DFT results

| Compound | Space group | System | Method | Work function φ [eV] |
|---|---|---|---|---|
| tetragonal Cu4Ni4Pd (001) | No. 139 | 5.3 Å thick | r2SCAN+rVV10 | 4.85 |